First-principles data

InB2P3 in Imm2, No. 44 by DFT (PBEsol) → density of states within about 0.2 eV of the Fermi level 0.057 states/eV per atom
CeFeNiSi in Cmcm, No. 63, (001) surface, film thickness 4.0 Å by DFT (PBE) (remark: doubtful) → density of states within about 0.2 eV of the Fermi level 1.207 states/eV per atom, spin polarisation near the Fermi level -32.85 %
MoC in F-43m, (110) surface, 14.8 Å film by DFT (PBE) → density of states within about 0.2 eV of the Fermi level 0.599 states/eV per atom
rutile-type IrO2, (100) surface, film thickness 11.4 Å by DFT-LDA → density of states within about 0.2 eV of the Fermi level 0.821 states/eV per atom